| crystal | space group | system | method | result |
|---|---|---|---|---|
| orthorhombic PdGe | - | - | PBEsol | density of states N(E) averaged over approximately E_F ± 0.4 eV 0.282 states/eV per atom |
| B2 RuSc | Pm-3m | (1 1 0) face, t_film = 11.2 Å | LDA (VWN) | density of states N(E) averaged over approximately E_F ± 0.2 eV 0.803 states/eV per atom |